Computed values

DFT-r2SCAN gives GeSi7 [Amm2] a lowest optical phonon frequency at Γ (imaginary shown as negative) of 96.77 1/cm, a directionally averaged lattice thermal conductivity κ_L at 300 K of 72.58 W m⁻¹ K⁻¹ and an average lattice thermal conductivity of the isotopically pure crystal at 300 K of 80.35 W m⁻¹ K⁻¹.
DFT (LDA) gives In2O3 [P6_3/mmc] (at 2 GPa) a lowest optical phonon frequency at Γ (imaginary shown as negative) of 67.64 1/cm.
PET-OMAD-S (machine-learned potential) gives TiMo2SiC2 [P63/mmc] a lowest optical phonon frequency at Γ (imaginary shown as negative) of 78.89 1/cm.
DFT-HSE06 gives BiVTi2 [P4/mmm] a lowest optical phonon frequency at Γ (imaginary shown as negative) of 138.3 1/cm.
rVV10 predicts that NbTiSe4 [P2/m] ((001)-plane biaxial strain: +2%, cell clamped out of plane) has a lowest optical phonon frequency at Γ (imaginary shown as negative) of 86.71 1/cm.
DFT-r2SCAN predicts that Ra2AuInO4 [P4/mmm] (+1.5% biaxial strain in the (110) plane) has a lowest optical phonon frequency at Γ (imaginary shown as negative) of 53.56 1/cm.
DFT-PBEsol gives BiPbAu [F-43m] (keeping the AuSnBi lattice) a lowest optical phonon frequency at Γ (imaginary shown as negative) of 85.46 1/cm.
DFT-r2SCAN predicts that ZnSr2O2Br2 [C2/m] (+1% isotropic strain within the (100) plane) has a lowest optical phonon frequency at Γ (imaginary shown as negative) of 59.06 1/cm, a direction-averaged optical dielectric constant of 3.474 and a long-wavelength index of refraction (isotropic average) of 1.864.
DFT-r2SCAN gives InNi2PdSb [P3m1] a lowest optical phonon frequency at Γ (imaginary shown as negative) of 87.08 1/cm.
DFT-PBEsol predicts that W [Pm-3n] (uniaxially strained by +0.5% along [110]) has a lowest optical phonon frequency at Γ (imaginary shown as negative) of 99.16 1/cm.
DFT-PBEsol predicts that Ni2RuW [P4/mmm] has a lowest optical phonon frequency at Γ (imaginary shown as negative) of 135.7 1/cm, a phonon-limited basal-plane resistivity at 300 K of 19.93 μΩ·cm, a c-axis ρ_e-ph at 300 K of 18.65 μΩ·cm, a dimensionless electron–phonon coupling λ_el-ph of 0.313 and an electron mean free path at 300 K of 7.826 nm.
PET-OMat-S (machine-learned potential) predicts that Sn2HfGeO8 [Cmm2] has a lowest optical phonon frequency at Γ (imaginary shown as negative) of 95.62 1/cm, a directionally averaged lattice thermal conductivity κ_L at 300 K of 16.12 W m⁻¹ K⁻¹ and an average lattice thermal conductivity of the isotopically pure crystal at 300 K of 16.45 W m⁻¹ K⁻¹.
DFT-HSE06 gives SnInAu [Ima2] a lowest optical phonon frequency at Γ (imaginary shown as negative) of 15.85 1/cm.
DFT-PBEsol predicts that In4PSb3 [P3m1] (on the lattice of In4AsSb3) has a lowest optical phonon frequency at Γ (imaginary shown as negative) of 28.56 1/cm.
DFT-r2SCAN predicts that Zn3CdMg2Se6 [P3m1] has a lowest optical phonon frequency at Γ (imaginary shown as negative) of 25.17 1/cm, a direction-averaged optical dielectric constant of 5.561 and a long-wavelength index of refraction (isotropic average) of 2.358.
DFT (LDA) gives Au3MgB [Pm-3m] a lowest optical phonon frequency at Γ (imaginary shown as negative) of -58.82 1/cm.
PET-MAD-S 1.6 (machine-learned potential) gives SnZnAsSb [Cc] a lowest optical phonon frequency at Γ (imaginary shown as negative) of 62.60 1/cm.
PET-OMAD-S (machine-learned potential) predicts that Al3WHf2 [R-3m] (uniaxial ε_[0001] = +3%, ε_⊥ = 0) has a lowest optical phonon frequency at Γ (imaginary shown as negative) of 88.93 1/cm.
DFT-r2SCAN gives LuInSe2 [Amm2] a lowest optical phonon frequency at Γ (imaginary shown as negative) of 37.72 1/cm.
DFT-HSE06 gives AlMnRh2 [P4/mmm] a lowest optical phonon frequency at Γ (imaginary shown as negative) of 135.5 1/cm.
SevenNet-0 (machine-learned potential) predicts that Mo3TiCN [Imm2] has a lowest optical phonon frequency at Γ (imaginary shown as negative) of 93.90 1/cm.
DFT-r2SCAN gives CrMn2Ga [Fm-3m] (+2.4% biaxial strain in the (001) plane) (remark: doubtful: the run may have ended in a false, metastable or unconverged electronic or spin state) a lowest optical phonon frequency at Γ (imaginary shown as negative) of 157.7 1/cm.
PET-MAD-S 1.6 (machine-learned potential) predicts that PbIn2CdO6 [R-3] has a lowest optical phonon frequency at Γ (imaginary shown as negative) of 84.43 1/cm, a directionally averaged lattice thermal conductivity κ_L at 300 K of 5.938 W m⁻¹ K⁻¹, a lattice thermal conductivity perpendicular to the c axis at 300 K of 6.223 W m⁻¹ K⁻¹, a lattice thermal conductivity κ_L along c at 300 K of 5.370 W m⁻¹ K⁻¹ and an average lattice thermal conductivity of the isotopically pure crystal at 300 K of 5.960 W m⁻¹ K⁻¹.
EAM (force field) predicts that CoZr5 [P4/mmm] ([100]–[001] shear strain: +1.5%) has a lowest optical phonon frequency at Γ (imaginary shown as negative) of 76.00 1/cm.
DFT-HSE06 gives In2Fe2LaB [P4/mmm] a lowest optical phonon frequency at Γ (imaginary shown as negative) of 67.18 1/cm.
DFT-PBEsol predicts that Al4CdAs4S [R3m] (+1.5% isotropic strain within the (0001) plane) has a lowest optical phonon frequency at Γ (imaginary shown as negative) of 39.94 1/cm.
WC gives ordered ZnS0.4Te0.6 [I-4m2] a lowest optical phonon frequency at Γ (imaginary shown as negative) of 36.33 1/cm.
DFT-r2SCAN gives Mn3V6Ti2Hf [Immm] a lowest optical phonon frequency at Γ (imaginary shown as negative) of 131.7 1/cm.
HSE03 predicts that GaNiSrBa [R3m] (at 2 GPa) has a lowest optical phonon frequency at Γ (imaginary shown as negative) of 51.84 1/cm.
DFT-r2SCAN gives CrMo2W [F-43m] (-2.25% isotropic strain within the (001) plane) a lowest optical phonon frequency at Γ (imaginary shown as negative) of 182.1 1/cm.
PET-MAD-S 1.6 (machine-learned potential) gives Ga2Al2N3P [Cmm2] a lowest optical phonon frequency at Γ (imaginary shown as negative) of 158.1 1/cm.
DFT-PBEsol predicts that ScAgS2 [C2] has a lowest optical phonon frequency at Γ (imaginary shown as negative) of 50.84 1/cm, a direction-averaged optical dielectric constant of 10.44, a directionally averaged lattice thermal conductivity κ_L at 300 K of 1.461 W m⁻¹ K⁻¹, an average lattice thermal conductivity of the isotopically pure crystal at 300 K of 1.462 W m⁻¹ K⁻¹ and a long-wavelength index of refraction (isotropic average) of 3.231.